Computed values

Compound	Space group	System	Functional	Result
Cd1 Cu4 Ho1 (111) surface	F-43m	terminated by half a plane of Cd over Cu and, on the other side, terminated by half a plane of Cd over 3 Cu	DFT-r2SCAN	avg. surface energy γ_s 1.57 J/m2; mean direction-averaged surface stress (tensile positive) 1.4 N/m
As1 Cd1 P1 Si1	Cc	Li_Cd defect	DD-RSH-CAM	(0/-1) thermodynamic transition level above the valence band edge 0.02 eV; (0/-1) thermodynamic transition level below the conduction band edge 1.81 eV
BaSb2Xe5F22	Fmmm	(010) surface, ending in F over 4 F, from the bulk band edges	DFT-HSE06	E_vac − E_VBM 10.6 eV
Pd2 Si1 (100) surface	Pnma	terminated by Pd over Pd and 2 Si	DFT-r2SCAN	outward shift δz of outer Pd atoms with respect to mid-slab -0.42 Å